According to PW6B95-D3(BJ)//ωB97X-D3(BJ), Rh(CH2CHCH2)(CO) + NH3 → RhH(CH2CHCH2)(NH2)(CO) (gas phase, oxidative addition) (remark: the same calculation in ωB97M-V missed its lab check on transition metals' reaction enthalpies) has an enthalpy of reaction at 298 K of 20.8 kJ/mol.
At the PW6B95-D3(BJ)//ωB97X-D3(BJ) level, the vapor-phase oxidative addition reaction between Ir(acac)(CO)2 and NH3 yielding IrH(acac)(NH2)(CO)2 (acac: acetylacetonate) (remark: the same calculation in ωB97M-V missed its lab check on transition metals' reaction enthalpies; the path may end in a higher isomer of the product) shows an enthalpy of reaction at 298 K of 104.2 kJ/mol.
At the ωB97M-V//ωB97X-D3(BJ) level, the gas-phase addition Mo((CH3)3CN)2(N(CH3)2)2 + H2O → Mo((CH3)3CNH)((CH3)3CN)(N(CH3)2)2(OH) (remark: not checked against measurements) shows an enthalpy of reaction at 298 K of -13.0 kJ/mol, a Gibbs free energy of the products relative to the reactants at 100 °C and 1 bar of 53.0 kJ/mol, a Gibbs free energy of the products relative to the reactants at 200 °C and 1 bar of 69.9 kJ/mol, a Gibbs free energy of the products relative to the reactants at 300 °C and 1 bar of 86.5 kJ/mol and a Gibbs free energy of the products relative to the reactants at 400 °C and 1 bar of 102.9 kJ/mol.
According to PBE0-D3(BJ)//ωB97X-D3(BJ), the gas-phase reaction WCl5 + Si(O)(OSiH3)2 → W(OSiCl(OSiH3)2)Cl4 (second reactant: a molecular model of a silanone, which is an Si=O; surface modeled: silica) (remark: not checked against measurements; strong spin-orbit coupling is left out) has an enthalpy of reaction at 298 K of -327.3 kJ/mol.
At the CCSD(T)//ωB97X-D3(BJ) level, the gas-phase conversion of SiH2Cl2 to SiHCl2N(CH3)2 via protonolysis by HN(CH3)2 with release of H2 shows an enthalpy of reaction at 298 K of -68.3 kJ/mol.
According to PBE0-D3(BJ)//ωB97X-D3(BJ), the gas-phase protolysis CoCp2 + N2H4 → Co(NH2NH)Cp + CpH (remark: the same calculation in ωB97M-V missed its lab check on transition metals' reaction enthalpies) has an enthalpy of reaction at 298 K of 97.0 kJ/mol.
At the r2SCAN-D4//ωB97X-D3(BJ) level, the gas-phase formation of SiH3SiHCl2 and HCl from SiHCl3 and SiH4 by silylation (remark: not checked against measurements) shows an enthalpy of reaction at 298 K of 95.8 kJ/mol.
At the ωB97M-V//ωB97X-D3(BJ) level, the gas-phase conversion of MoF6 to Mo(CH3O)F5 via protonolysis by CH3OH with release of HF (remark: this method missed its lab check on transition metals' reaction enthalpies) shows an enthalpy of reaction at 298 K of -30.5 kJ/mol, a Gibbs free energy of the products relative to the reactants at 100 °C and 1 bar of -33.2 kJ/mol, a Gibbs free energy of the products relative to the reactants at 200 °C and 1 bar of -33.7 kJ/mol, a Gibbs free energy of the products relative to the reactants at 300 °C and 1 bar of -34.2 kJ/mol and a Gibbs free energy of the products relative to the reactants at 400 °C and 1 bar of -34.8 kJ/mol.
According to r2SCAN-D4//PBE0-D3(BJ), the gas-phase reaction PH2F → PH + HF (remark: not checked against measurements) has a reaction enthalpy at 298 K of 214.4 kJ/mol.
At the r2SCAN-D4//ωB97X-D3(BJ) level, the gas-phase reaction Si(CH3)3(OCH3) + cyclo[OSiH2OSiH2OSiH2OSiH2] → Si(CH3)3(OSiH2OSiH2OSiH2OSiH2OCH3) (second reactant: a molecular model of a siloxane ring of four Si; surface modeled: silica) (remark: not checked against measurements) shows an enthalpy of reaction at 298 K of -27.7 kJ/mol.
At the r2SCAN+rVV10//PBE0-D3(BJ) level, the gas-phase reaction Rh(acac)3 → Rh(acac)2 + acac (acac: acetylacetonate) (remark: not checked against measurements) shows a reaction enthalpy at 298 K of 311.7 kJ/mol.
At the PW6B95-D3(BJ)//ωB97X-D3(BJ) level, the gas-phase reaction Hf(CH3O)3Cp + Si(NH2)4 → Hf(CH3O)3(NH2) + Si(NH2)3(cyclo[CHCHCHCHCH]) (second reactant: a molecular model of an amino group; surface modeled: silicon nitride) (remark: not checked against measurements) shows an enthalpy of reaction at 298 K of 135.2 kJ/mol.
According to r2SCAN-D4//ωB97X-D3(BJ), gas-phase ligand exchange between TaCl5 and Al(N(CH3)2)3 to form Ta(N(CH3)2)Cl4 and Al(N(CH3)2)2Cl (remark: not checked against measurements) has an enthalpy of reaction at 298 K of -73.9 kJ/mol.
At the CCSD(T)//PBE0-D3(BJ) level, the gas-phase reaction CH3CN → CH2CN + H shows a reaction enthalpy at 298 K of 402.6 kJ/mol.
At the ωB97M-V//PBE0-D3(BJ) in PySCF level, the gas-phase reaction CoF2 + NH3 → CoF(NH2) + HF (remark: not checked against measurements) shows a reaction enthalpy at 298 K of 67.7 kJ/mol.
According to r2SCAN-D4//PBE0-D3(BJ), the gas-phase reaction AlH2(Me-amd) → AlH2 + Me-amd (Me-amd: N,N'-dimethylacetamidinate) (remark: not checked against measurements) has a reaction enthalpy at 298 K of 477.2 kJ/mol.
According to ωB97M-V//PBE0-D3(BJ), the gas-phase reaction SiMe(OMe)3 + H2O → SiMe(OH)(OMe)2 + MeOH (remark: not checked against measurements) has a reaction enthalpy at 298 K of 1.6 kJ/mol, a ΔG (298 K, 1 bar) of -3 kJ/mol, a ΔG (500 K, 1 bar) of -8 kJ/mol and a ΔG (700 K, 1 bar) of -13 kJ/mol.
At the rev-vdW-DF2//PBE0-D3(BJ) level, the gas-phase reaction SiCl3OCH(CH3)2 → SiCl3OCHCH3 + CH3 (remark: not checked against measurements) shows a reaction enthalpy at 298 K of 361.0 kJ/mol.
According to RPBE//PBE0-D3(BJ), the gas-phase reaction BH2OC(CH3)(CHC(CH3)(O)) → BHOC(CH3)(CHC(CH3)(O)) + H (remark: not checked against measurements) has a reaction enthalpy at 298 K of 230.5 kJ/mol.
At the r2SCAN-D4//PBE0-D3(BJ) level, the gas-phase reaction Co(MeCp)(chd) + H2 → CoH(chd) + MeCpH (chd: 1,3-cyclohexadiene) (remark: not checked against measurements) shows a reaction enthalpy at 298 K of 239.4 kJ/mol.
At the PBE0-D3(BJ) level, the gas-phase reaction SiH3(NMe2) + NH3 → SiH2(NH2)(NMe2) + H2 shows a reaction enthalpy at 298 K of -49.8 kJ/mol and a molar reaction entropy Δ_rS_m at 298 K and 1 bar of -28 J/(mol K).
At the ωB97M-V//PBE0-D3(BJ) level, the gas-phase reaction SiF3(NEtMe) → SiHF3 + MeN=CHMe (remark: not checked against measurements) shows a reaction enthalpy at 298 K of 150.9 kJ/mol, a ΔG (298 K, 1 bar) of 103 kJ/mol, a ΔG (500 K, 1 bar) of 68 kJ/mol and a ΔG (700 K, 1 bar) of 34 kJ/mol.
According to CCSD(T)//PBE0-D3(BJ), the gas-phase reaction Si2Cl6 → 2 SiCl3 (remark: not checked against measurements) has a reaction enthalpy at 298 K of 323.8 kJ/mol.
According to ωB97M(2)//PBE0-D3(BJ), the gas-phase reaction InH2(tBu) → InH + isobutane (remark: not checked against measurements) has a reaction enthalpy at 298 K of -38.8 kJ/mol.